Calculated properties

[r²SCAN+U] LuNiₓCr₁₋ₓO₃ (x = 0.25) (Pnma, no. 62), random-alloy phase: mean separation between nearest-neighbor nickel and oxygen atoms = 2.02 angstrom, mean separation between nearest-neighbor chromium and oxygen atoms = 1.97 angstrom
[r²SCAN+rVV10] HgₓZn₁₋ₓSe (x = 0.486) (F4̄3m, no. 216), random-alloy phase: mean separation between nearest-neighbor mercury and selenium atoms = 2.65 angstrom, mean separation between nearest-neighbor zinc and selenium atoms = 2.46 angstrom
[r²SCAN+U] VₓTi₁₋ₓO₂ (x = 0.25) (C2/m, no. 12), random-alloy phase: mean separation between nearest-neighbor vanadium and oxygen atoms = 1.92 angstrom, mean separation between nearest-neighbor titanium and oxygen atoms = 1.95 angstrom
[r²SCAN] V₃SeTe₃ (C2/m, no. 12), random-alloy phase: mean separation between nearest-neighbor vanadium and selenium atoms = 2.63 angstrom, mean separation between nearest-neighbor vanadium and tellurium atoms = 2.78 angstrom
[r²SCAN] ZnGeₓSi₁₋ₓP₂ (x = 0.25) (I4̄2d, no. 122), random-alloy phase: mean separation between nearest-neighbor germanium and phosphorus atoms = 2.32 angstrom, mean separation between nearest-neighbor silicon and phosphorus atoms = 2.26 angstrom
[r²SCAN+rVV10] Pb0.938Ni0.062S (Fm-3m), random alloy: mean separation between nearest-neighbor lead and sulfur atoms = 2.98 angstrom, mean separation between nearest-neighbor nickel and sulfur atoms = 2.75 angstrom
[r²SCAN+rVV10] GeₓSn₁₋ₓS (x = 0.107) (Pnma, no. 62), random-alloy phase: mean separation between nearest-neighbor germanium and sulfur atoms = 2.44 angstrom, mean separation between nearest-neighbor tin and sulfur atoms = 2.64 angstrom
[r²SCAN+rVV10] CdₓMg₁₋ₓSe (x = 0.257) (F4̄3m, no. 216), random-alloy phase: mean separation between nearest-neighbor cadmium and selenium atoms = 2.64 angstrom, mean separation between nearest-neighbor magnesium and selenium atoms = 2.57 angstrom
[r²SCAN] Y₃Ga₀.₂₅Al₀.₇₅C (Pm3̄m, no. 221), random-alloy phase: mean separation between nearest-neighbor yttrium and gallium atoms = 3.44 angstrom, mean separation between nearest-neighbor yttrium and aluminum atoms = 3.45 angstrom
[r²SCAN+U] NiₓSn₁₋ₓO (x = 0.875) (Fm3̄m, no. 225), random-alloy phase: mean separation between nearest-neighbor nickel and oxygen atoms = 2.13 angstrom, mean separation between nearest-neighbor tin and oxygen atoms = 2.36 angstrom
[r²SCAN] CoₓFe₁₋ₓAl (x = 0.733) (Pm3̄m, no. 221), random-alloy phase: mean separation between nearest-neighbor cobalt and aluminum atoms = 2.45 angstrom, mean separation between nearest-neighbor iron and aluminum atoms = 2.45 angstrom
[r²SCAN] Cu₃As₀.₇₅Fe₀.₂₅S₄ (I4̄2m, no. 121), random-alloy phase: mean separation between nearest-neighbor arsenic and sulfur atoms = 2.26 angstrom, mean separation between nearest-neighbor iron and sulfur atoms = 2.24 angstrom
[r²SCAN+U] Sr2V0.5Sn0.5O4 (I4/mmm), random alloy: mean separation between nearest-neighbor vanadium and oxygen atoms = 1.94 angstrom, mean separation between nearest-neighbor tin and oxygen atoms = 2.04 angstrom
[r²SCAN] Sn(O₁₋ₓTeₓ)₂ (x = 0.021) (P4₂/mnm, no. 136), random-alloy phase: mean separation between nearest-neighbor tin and oxygen atoms = 2.08 angstrom, mean separation between nearest-neighbor tin and tellurium atoms = 2.57 angstrom
[r²SCAN+rVV10] CdTe₁₋ₓSₓ (x = 0.257) (F4̄3m, no. 216), random-alloy phase: mean separation between nearest-neighbor cadmium and tellurium atoms = 2.81 angstrom, mean separation between nearest-neighbor cadmium and sulfur atoms = 2.57 angstrom
[r²SCAN] (ScₓIn₁₋ₓ)₂Si₂O₇ (x = 0.1) (C2/m, no. 12), random-alloy phase: mean separation between nearest-neighbor scandium and oxygen atoms = 2.13 angstrom, mean separation between nearest-neighbor indium and oxygen atoms = 2.18 angstrom